Q: What does r²SCAN with HSE06 band edges give for the Mo_Zr defect in t-zirconia?
A: The number of singly occupied orbitals in the +2 charge state is 0.00, the number of singly occupied orbitals in the +1 charge state is 1, the number of singly occupied orbitals in the 0 charge state is 2, the number of singly occupied orbitals in the -1 charge state is 1 and the number of singly occupied orbitals in the -2 charge state is 0.00.

Task: estimate the r2SCAN meta-GGA result for a (100)-oriented surface of marcasite iron disulfide (outermost layer S, subsurface Fe).
Answer: surface energy per unit area 1.8 J/m^2

Task: estimate the HSE06 hybrid DFT result for B_Si–Al_Si in zircon-type hafnium silicate (remark: the host may rearrange around Al_Si–B_Si(+1); Al_Si–B_Si can rearrange into a lower defect).
Answer: binding energy Eb (Fermi energy at the valence band edge, energy cost of separating the pair) 0.34 eV

Task: estimate the r²SCAN with HSE06 band edges result for the V_Sr defect in Sr2PO3N in Pnma (Wyckoff 4c, x = 0.16, y = 0.25, z = 0.58).
Answer: zero-phonon line for electron capture in charge state -1 3.67 eV, relaxation energy for electron capture in charge state -1 1.17 eV, average phonon energy for electron capture in charge state -1 74 meV, lower-bound Huang-Rhys factor for capture of an electron by the defect with charge -1 15.8, classical barrier for nonradiative electron capture in the -1 charge state 1.33 eV and free-to-bound emission peak (radiative electron capture, initial q = -1) 2.49 eV